DFT results

formula; space group; functional; result
Ba2 O6 Sb1 Sn1; Fm-3m, no. 225; G0W0 from r2SCAN; "narrowing of the bands at the Fermi level by G0W0 from r2SCAN -7 %; occupied bandwidth by G0W0 from r2SCAN 10.74 eV; quasiparticle weight Z at the Fermi level by G0W0 from r2SCAN 0.68"
Be2 Ir1 Re1; Fm-3m, no. 225; DFT (r2SCAN); bulk modulus 220 GPa
La1 O7 Sr2 V2; I4/mmm, no. 139; DFT (r2SCAN); "density 5.82 g/cm³; energy above competing phases 7 meV/atom; cohesive energy 6.22 eV/atom; states at Fermi level 0.27 per eV per atom"
As4 Be1 Sn2 Zn1; I-4, no. 82; DFT (r2SCAN); "shear modulus 41 GPa; Young's modulus 101 GPa"